Computed values

According to DD-PBE0 on HSE06 geometries, titanium on the gallium site (TiGa) in zinc-blende GaP (charge -1, spin 1, about Td symmetry, nucleus: Ti with 4 P at 2.45 Å, part of the defect and with the most spin) (remark: transition-metal guests' couplings missed their lab check; the orbital term is left out, and may be large) has an axial component of the ⁴⁷Ti hyperfine tensor, (A∥ − a_iso)/2 of 0.00 MHz.
At the DD-PBE0 on HSE06 geometries level, O on N's site next to Ti on Al's site in wurtzite AlN (space group P63mc) (charge 0, spin 1, about Cs symmetry, nucleus: Ti with 3 N at 2.06 to 2.14 Å and 1 O at 2.16 Å, part of the defect and with the most spin) (remark: transition-metal guests' couplings missed their lab check; the orbital term is left out, and may be large) shows an axial component of the ⁴⁷Ti hyperfine tensor, (A∥ − a_iso)/2 of -2.70 MHz.
At the r2SCAN on HSE06 geometries level, a pair made of fluorine at an interstitial site and titanium on the hafnium site (F_i–Ti_Hf) in m-HfO2 (charge -2, spin 1/2, about C1 symmetry, nucleus: Ti with 7 O at 1.97 to 2.39 Å, part of the defect and with the most spin) (remark: transition-metal guests' couplings missed their lab check; the orbital term is left out, and may be large; in a test radical the isotropic part was over 25% off the all-electron value) shows an axial component of the ⁴⁷Ti hyperfine tensor, (A∥ − a_iso)/2 of 14.9 MHz.
According to r2SCAN on HSE06 geometries, a pair made of titanium on the silicon site and a silicon antisite on the carbon site (TiSi–SiC) in 4H-SiC (4H polytype, charge +3, spin 1/2, on the quasi-cubic site of C and the quasi-cubic site of Si, about Cs symmetry, nucleus: Ti with 2 Si at 2.25 to 2.29 Å and 4 C at 2.33 to 2.63 Å, part of the defect and with the most spin) (remark: transition-metal guests' couplings missed their lab check; the ground state is unsure; the orbital term is left out, and may be large; in a test radical the isotropic part was over 25% off the all-electron value) has an axial component of the ⁴⁷Ti hyperfine tensor, (A∥ − a_iso)/2 of 7.54 MHz.